Calculated properties

At the rev-vdW-DF2 level, the CH2CCCHCH2CHC/Ir(111) adsorption system (remark: this method missed its lab check) shows an E_form using CH4 gas and H2 gas as references of 6.01 eV.

At the rev-vdW-DF2 level, C adsorbed on the Al/Sc-terminated (111) surface of Al3Sc with 14.6 preadsorbed N atoms per nm² (1.16 nm² cell) (remark: this method missed its lab check on clean surfaces; the surface itself rearranges; the layer rearranges into a higher form than its reference, and a lower one may exist; the layer has a lower arrangement that the search missed; may include a further rebuilding of the surface) shows an E_form using CH4 gas and H2 gas as references of 0.68 eV.

At the optB88-vdW//rev-vdW-DF2 level, CH3C(C)CH3 adsorbed on Al-terminated γ-TiAl(110) (remark: the same calculation in rev-vdW-DF2 missed its lab check) shows an E_form using CH4 gas and H2 gas as references of 3.06 eV.

At the optB88-vdW//rev-vdW-DF2 level, the SiH3SiH adsorbate on a Mo/Si-terminated (110) slab of tetragonal MoSi2 (remark: the same calculation in rev-vdW-DF2 missed its lab check) shows an E_form using SiH4 gas and H2 gas as references of -1.62 eV.

At the optB88-vdW//rev-vdW-DF2 level, N(CH3)2 adsorbed on the Al/Ni-terminated NiAl(110) surface (remark: the same calculation in rev-vdW-DF2 missed its lab check) shows a reaction energy to form it from the gases CH4, NH3 and H2 of 1.35 eV.

At the optB88-vdW//rev-vdW-DF2 level, cyclo[CH(SiH)CHCHCHCH] adsorbed on Sc/Si-terminated ScSi(010) (axes c < a < b) (remark: the same calculation in rev-vdW-DF2 missed its lab check; the program warned about an electronic state) shows a reaction energy to form it from the gases SiH4, CH4 and H2 of 4.43 eV.

According to rev-vdW-DF2, the NH2N/Mo(321) adsorption system (remark: this method missed its lab check) has an E_form using NH3 gas and H2 gas as references of -0.24 eV.

According to r2SCAN, interstitial Cl in amorphous InGaZnO4 (cooled at 270 K/ps) (at a site where it rests at charge -1 as a chloride ion, with Cl bonded to Zn at 2.39 Å, In at 2.53 Å, Ga at 2.57 Å, Fermi level at the conduction band minimum, against ½Cl2) (remark: a learned potential made the glass; not checked against measurements; one site in one model; includes a lasting rearrangement of the glass) has a formation energy of the defect in the -1 charge state of -1.19 eV.

According to RPBE//rev-vdW-DF2, the CH3CHCHCH2/Ru(10-11) adsorption system (remark: the same calculation in rev-vdW-DF2 missed its lab check) has an E_form using CH4 gas and H2 gas as references of 3.52 eV.

According to r2SCAN+rVV10//rev-vdW-DF2, CHNH2 adsorbate on the silicon-terminated (112) face of tetragonal-phase WSi2 (remark: the same calculation in rev-vdW-DF2 missed its lab check; the surface itself rearranges) has a reaction energy to form it from the gases CH4, NH3 and H2 of 1.22 eV.

According to RPBE//rev-vdW-DF2, CH3CH2CH2CH2 adsorbed on Al/Ir-terminated IrAl(110) (remark: the same calculation in rev-vdW-DF2 missed its lab check) has an E_form using CH4 gas and H2 gas as references of 3.36 eV.

At the HSE06 level, a N2 molecule at an interstitial site in amorphous InGaZnO with an In:Ga:Zn ratio of 1:1:2 (at a site beside a void where it rests at charge 0 as an N2 molecule, with N bonded to no metal, and N bonded to no metal, Fermi level at the conduction band minimum, against N2 gas) (remark: a learned potential made the glass; not checked against measurements; without dispersion; one site in one model) shows a formation energy of the defect in the 0 charge state of 0.99 eV.

According to r2SCAN+rVV10//rev-vdW-DF2, Co(cyclo[C(CHCH3)CHCHCHCH]) on the Co(0001) surface (remark: the same calculation in rev-vdW-DF2 missed its lab check) has a reaction energy of formation from solid cobalt, gaseous CH4 and gaseous H2 of 7.62 eV.

At the r2SCAN+rVV10//rev-vdW-DF2 level, cyclo[C(CC)CCHCHCH] adsorbed on Al/Co-terminated CoAl(110) (remark: the same calculation in rev-vdW-DF2 missed its lab check; the slab's lower magnetic state isn't used) shows an E_form using CH4 gas and H2 gas as references of 9.54 eV.

According to r2SCAN, the Si-for-C substitution in the near-interface region of SiO2 on polar-oriented 4H-SiC (3.0 Å into the 4H-SiC from interface 2, the C face, (000-1), of 4H-SiC against SiO2, at a site bonded to 4 Si, Fermi level at the VBM of 4H-SiC, against Si and graphite) (remark: one site in one model; includes a wider rearrangement of the stack; not checked against measurements) has a formation energy, charge state +2 of 3.79 eV.

According to r2SCAN+rVV10//rev-vdW-DF2, COH adsorbed on Rh(111) (remark: the same calculation in rev-vdW-DF2 missed its lab check; the slab's lower magnetic state isn't used) has a reaction energy to form it from the gases CH4, H2O and H2 of 0.90 eV.

At the r2SCAN level, interstitial O near the a-Al2O3/a-InGa3Zn2O8 interface (1.2 Å into the amorphous Al2O3 from interface 2, bonded to 1 Ga + 1 O + 1 Zn at charge +2, bonded to 2 Al + 1 Zn at charge -2, Fermi level at the VBM of amorphous InGa3Zn2O8, against O2 molecules) (remark: one site in one model; not converged with the cell's size; not checked against measurements) shows a formation energy, charge state 0 of 0.47 eV.

According to RPBE//rev-vdW-DF2, NiCp adsorbed on Si-terminated NiSi2(111) (remark: the same calculation in rev-vdW-DF2 missed its lab check) has a reaction energy of formation from solid nickel, gaseous CH4 and gaseous H2 of 5.94 eV.

According to HSE06 (relaxed in HSE06), F on O's site in amorphous In-Ga-Zn oxide (In:Ga:Zn = 1:3:2) (at an O site originally bonded to Ga at 1.87 Å, Ga at 1.87 Å, Ga at 1.88 Å, Fermi level at the conduction band minimum, against ½F2 and ½O2) (remark: a learned potential made the glass; not checked against measurements; one site in one model) has a formation energy of the defect in the +1 charge state of 0.53 eV and a formation energy of the defect in the -1 charge state of 1.56 eV.

According to rev-vdW-DF2, cyclo[CH2CH2CH2CH2CH2CH] adsorbed on Si-terminated C49-TiSi2(021) (axes a < c < b) (remark: this method missed its lab check) has an E_form using CH4 gas and H2 gas as references of 3.38 eV.

At the HSE06 level, H_O in a-InZnO (In:Zn = 1:3) (mean over 3 sites with 4 Zn around the site, Fermi level at the conduction band minimum, against ½O2 and ½H2) (remark: a learned potential made the glass; not checked against measurements) shows a formation energy of the defect in the +1 charge state of 3.06 eV.

According to rev-vdW-DF2, surface-bound CCCC on silicon-terminated CoSi2(111) (remark: this method missed its lab check; the surface itself rearranges) has an E_form using CH4 gas and H2 gas as references of 7.87 eV.

At the HSE06 level, F-doped amorphous In-Zn-O (one F_O, In:Zn = 1:2) (mean over sites, Fermi level at the conduction band minimum, against ½F2 and ½O2) (remark: a learned potential made the glass; not checked against measurements; the sites that gave a value needn't be typical; some sites trap no further electrons; some of its traps are shallow in r2SCAN, and may ionise in a larger cell) shows a formation energy of the defect in the -1 charge state of 0.66 eV.

At the RPBE//rev-vdW-DF2 level, Cp adsorbed on Al/Rh-terminated RhAl(110) (remark: the same calculation in rev-vdW-DF2 missed its lab check) shows an E_form using CH4 gas and H2 gas as references of 6.52 eV.